[r2SCAN meta-GGA] BN [F-43m], in shear on (111) along [11-2], other stresses relaxed: modulus of rigidity at low strain = 361 GPa
[ωB97X-D3(BJ)] gaseous ZnHBr⁺, doublet, cation of: bromohydridozinc: harmonic vibrational frequency of mode 1 of 4 (ascending order) = 210 cm-1, harmonic vibrational frequency of mode 2 of 4 (ascending order) = 296 cm-1, harmonic vibrational frequency of mode 3 of 4 (ascending order) = 323 cm-1, harmonic vibrational frequency of mode 4 of 4 (ascending order) = 2053 cm-1
[GGA-PBEsol] La3GaBr3 [Pm-3m], r2SCAN structure (remark: without dispersion, so weakly bound layers or chains may lie too far apart): areal ballistic conductance for transport normal to the (001) plane = 0.156 ×10¹⁵ S/m², areal ballistic conductance for transport normal to the (110) plane = 0.155 ×10¹⁵ S/m², areal ballistic conductance for transport normal to the (111) plane = 0.156 ×10¹⁵ S/m²
[optB86b-vdW] an antiparallel bilayer of CdI2-type PbCl2 on InSe in AbbA BaC stacking, sites lettered from the bottom, anions in capitals, strained to a common lattice (remark: not checked against measurements): potential step (top vacuum minus bottom vacuum) = 47.4 mV, rigid-layer shear (C) mode frequency = 13.4 cm-1, rigid-layer LBM frequency = 24.6 cm-1
[r2SCAN+rVV10 on rev-vdW-DF2 geometries] pristine α-Al₂O₃(0001), ordered monolayer of the sulfonic acid C12H26O3S (R-SO3H → RSO3* + H*, R = dodecyl, H* on a surface anion), 5.11 molecules per nm², 1 per cell (remark: not checked against measurements): energy change per molecule on reaction of the gas with the uncoated surface (negative if energy is released) = -3.52 eV
[GGA-PBEsol] monoclinic ZrO₂, space group P21/c, doped with strontium (3.12% of cation sites) and containing 1.56% compensating oxygen vacancies, clamped to the polar phase's (001) plane at +1% biaxial strain, in its own lowest orientation, one quasi-random Zr31SrO63 cell (remark: not checked against measurements): tr(ε^S)/3 (static, relative) = 21.5, static permittivity normal to the film at fixed strain, with its long axis along the film's normal and its twofold axis in the film's plane = 17.8, one third of the trace of the optical dielectric tensor = 5.26, lowest principal clamped static permittivity ε^S = 17.6, ε2^S (static, ε1^S ≤ ε2^S ≤ ε3^S, principal values) = 23.4, maximum principal static dielectric constant, strain-clamped = 23.7
[harmonic transition-state theory on RPBE//rev-vdW-DF2] the reaction Ti(N(CH3)2)2Cl2* + Al(CH3)2* → Ti(N(CH3)2)2Cl* + Al(CH3)2Cl* on Al-terminated Al3Ti(110) (remark: an adsorbate has partly split; further bonds break past the saddle): log10 of the backward rate constant in site⁻¹ s⁻¹ at 300 °C and unit coverages = 4.4
[r2SCAN+rVV10] a-SiO₂ surface with OH coverage of 4.1 nm⁻², etch step (*O)SiF3 + PF3(g) → *OPF2 + SiF4(g) (PF3 breaking the last Si-O back bond; once the site has reacted with 2 HF), at the Si that starts bonded to F at 1.56, F at 1.57, F at 1.57 and O at 1.60 Å, whose 1.60 Å bond breaks, 1.45 nm² cell (remark: one patch of a glass that a learned potential made; one site of one small amorphous model; the surface is metastable, as it has a lower form): Si-F distance at the transition state (a bond that the reaction forms) = 1.67 Å, O-P distance at the transition state (a bond that the reaction forms) = 2.15 Å, fluorine–phosphorus separation in the transition state for the bond that breaks = 2.42 Å, silicon–oxygen separation in the transition state for the bond that breaks = 1.72 Å
[dielectric-dependent range-separated hybrid r2SCAN] hydrogen adatom defect on an unsupported buckled honeycomb arsenic monolayer: stable charge state at midgap Fermi level = 0.00 e, largest stable q (signed) = 1 e, lower end of the range of stable charges = -1 e
[B3LYP-D4/C-PCM with no outer waters] [Fe(C₆H₅O₇)(H₂O)₃]⁻ in aqueous solution, octahedral, quintet, ligand bound by 1 alcohol OH and 2 carboxyl O, protonated at coordinated alcohol O; ligand, in any protonation state: citrate: harmonic wavenumber of the highest-frequency mode = 3832 cm-1
[r2SCAN+rVV10] rock salt Al0.75Sc0.25N with Ga on 33.3% of the cation sites, stress-free, one quasi-random Al20Ga16Sc12N48 cell: effective coordination number of Ga = 5.9, d_mean(Ga), bond length = 2.110 Å, effective coordination number of Sc = 5.9, d_mean(Sc), bond length = 2.172 Å, effective coordination number of Al = 5.9, d_mean(Al), bond length = 2.066 Å
[r2SCAN meta-GGA] amorphous InGaZnO4, O atom (bonded to 2 In, 1 Ga and 1 Zn at 1.89 to 2.37 Å), defect-free, quenched sample 7 (remark: such values missed their lab check; a learned potential made the glass): C_Q(¹⁷O) = -2.61 MHz, quadrupole asymmetry parameter η = 0.65
[PBEsol on r2SCAN geometries] an extra Sn atom in amorphous Ta50N32O18, relaxed from the largest voids, mean over sites (remark: not checked against measurements; a learned potential made the glass): formation energy with μ_Sn = E(bulk Sn) = 1.33 eV
[LDA on r2SCAN+rVV10 geometries] a shorted capacitor of wurtzite Ga0.67Sc0.33N (0001) between Al(111) electrodes, 8 cation planes thick, ordered alloy with zigzag chains of the rarer cation, fcc Al strained to fit the film, single domain (remark: the same calculation in r2SCAN+rVV10 missed its lab check; an electrode reconstructed; an interface reacted; includes any change in the interface's bonding): switching-induced shift of the electron injection barrier (P away from minus toward the electrode) = -0.21 eV
[DFT-LDA] Ruddlesden-Popper Sr2ZrO4, (001) film at -2% biaxial strain, space group Pbca, the ideal Ruddlesden-Popper cell's axes a ≤ b (remark: the same calculation in PBEsol on the r2SCAN+rVV10 structure missed its lab check): a-axis high-frequency permittivity ε∞ = 4.23, relative permittivity at optical frequencies for E ∥ b = 4.23, c-axis electronic dielectric constant = 4.18
[HSE06 on r2SCAN geometries] amorphous In-Ga-Zn oxide (In:Ga:Zn = 3:1:1), In atom (neighbours O at 2.10, 2.18, 2.20 and 2.21 Å; nearest metal In at 3.09 Å; 1.87 Å from the defect) with the most spin in its sphere at an O vacancy (charge +1; the missing O was bonded to 3 In; nearest metals In at 1.9 Å, In at 2.1 Å, In at 2.7 Å, Zn at 3.2 Å and In at 3.6 Å) (remark: not checked against measurements; a learned potential made the glass; this method's Ga and In couplings were 30 to 70% too small in two measured radicals; the isotropic part lacks core polarization; this form is never the stable one in HSE06): isotropic hyperfine interaction with the indium-115 nucleus = 2250 MHz, ¹¹⁵In hyperfine interaction along the principal axis of weakest coupling = 2168 MHz, ¹¹⁵In A-tensor principal value (middle by absolute value) = 2170 MHz, largest-magnitude eigenvalue of the In-115 hyperfine matrix = 2412 MHz
[r2SCAN meta-GGA] substitutional iridium on an tantalum site in a-Ta₅₀N₃₂O₁₈, mean over sites (remark: not checked against measurements; a learned potential made the glass; some hops end in hardly any well; some hops differ from the host atom's; other atoms move most in some hops; sites were chosen for an easy hop of the host's atom): excess activation energy of vacancy-mediated hopping over Ta's own (hop barrier difference less vacancy binding) = 0.13 eV
[BEEF-vdW on rescaled rev-vdW-DF2 geometries] B_Co defect 2.1 Å beneath the Al/Co-terminated (110) surface of CoAl, B relaxes off the site (remark: the same calculation in rev-vdW-DF2 missed its lab check on pure metals; reference state: run without spin, though it may be magnetic): energy of segregation from the corresponding site 4.1 Å deep to this site (negative if favorable) = -1.04 eV
[DD-PBE0] F on O's site in amorphous In-Ga-Zn oxide (In:Ga:Zn = 4:2:3), mean over sites, Fermi level at the conduction band minimum, against ½F2 and ½O2 (remark: a learned potential made the glass; not checked against measurements): charged-state formation energy (q = +1) = -0.66 eV
[DD-RSH-CAM] ordered Ga₀.₁₂₅Al₀.₈₇₅N [Cm], sodium in an interstitial position (Naᵢ), an ordered alloy: closest sodium–nitrogen distance, charge state +1 = 2.09 Å
[ωB97M-V/SMD//B3LYP-D4] transition state in the aqueous cleavage of the Si-H bond of Si(SiH3)3-H (a cluster model of silicon) by HF, 3 further explicit waters, etchant at 1 mol/L, direct path with no adduct; at this point: Si-F forms, Si-H breaks and 4 H transfers: Wiberg bond index (WBI) for the Si-H bond to the departing group = 0.42, partial charge on the central Si from IAO population analysis = 0.37 e, IAO charge q(H) of the leaving atom = -0.31 e, Wiberg index for the partially formed Si-F bond = 0.39
[r2SCAN+rVV10] GaN(0001), with OH on three in four of the top Ga atoms and H2O on the rest, band of the O-H stretch of OH bonded to Ga (3 modes per cell), 1.0 nm² cell (remark: not checked against measurements; the slab has an unscreened polarization field): IR intensity per cell with the field normal to the surface = 21 km/mol
[RPBE] interstitial O at the coincidence interface of NiAl(110) with O-terminated α-quartz SiO2(0001), one solute atom per 1.74 nm², matched at 15:8 surface cells, rotated by 30°, SiO2 strained by 2.9% and 0.8% (remark: the same calculation in r2SCAN missed its lab check; an idealized interface, with no sites tried inside the SiO2; the partner has distorted; the fracture surfaces are metastable; the conductor would break within itself first; the bare oxygen-rich face may have a lower form): Rice-Wang strengthening energy per solute atom (positive = strengthening, negative = embrittling), solute remaining on the NiAl surface = -0.96 eV
[HSE06 (relaxed in HSE06)] an O vacancy in amorphous In-Ga oxide (In:Ga = 1:5), 180-atom sample no. 1, Fermi level at the conduction band minimum, against ½O2 (remark: a learned potential made the glass; not checked against measurements): E_form,min + E_mig (long-range), charge +2 = 4.59 eV